Benchmark for beta-SnSe (Cmcm)

Formation energy
- expt.: -94.5 kJ/mol, or -0.49 eV/atom (formation enthalpy, β, 298 K)
- calculated, vdW-DF3-opt2: -0.457 eV/atom
- calculated, r2SCAN+rVV10: -0.459 eV/atom
- calculated, rVV10: -0.46 eV/atom
- calculated, LDA: -0.429 eV/atom
- calculated, rev-vdW-DF2: -0.468 eV/atom
- calculated, r2SCAN: -0.43 eV/atom
- calculated, vdW-DF-cx: -0.447 eV/atom
- calculated, optB86b-vdW: -0.459 eV/atom